First-principles data

Hf31RuO64 (space group Cm)
functional: r²SCAN
theoretical band-gap energy: 0.76 eV

Gd7HfV7SiO32 (space group Fmm2)
functional: HSE
theoretical band-gap energy: 3.08 eV

Cd2I2BrCl (space group Cmc21)
functional: HSE
theoretical band-gap energy: 3.14 eV

Cd14TiSe16 (space group P-42m)
functional: HSE
theoretical band-gap energy: 1.76 eV

ordered Ga0.5Al0.5N (space group Pna21)
functional: HSE
theoretical band-gap energy: 4.39 eV

Ge(SO4)(SeO3) (space group P-3)
functional: HSE
theoretical band-gap energy: 4.86 eV

NbO(PO4) (space group P212121)
functional: HSE
theoretical band-gap energy: 4.07 eV

Li2Mn2O7 (space group C2/c)
functional: HSE
theoretical band-gap energy: 1.75 eV